Computed values

| Crystal | Symmetry | Case | Functional | Result |
|---|---|---|---|---|
| Au | - | (110) film, about 9 Å thick, with Ag for the outermost Au | DFT-PBEsol | calculated VBM–CBM gap 0.00 eV |
| MoS4Zr | R3m, No. 160 | - | r²SCAN+D3(BJ) | lattice constant a 3.362 angstrom; length of lattice vector c 36.53 angstrom |